Simulation summary

| crystal | case | functional | remark | ΔE<sub>seg</sub> of the lowest-energy segregation site vs. the most stable bulk Cu site (negative = favourable) [eV] |
|---|---|---|---|---|
| titanium-containing Σ = 7 (321)[-111] symmetrical tilt boundary in face-centred cubic Cu | 1.05 solute atoms per nm² | RPBE | the same calculation in r2SCAN missed its lab check | -0.47 |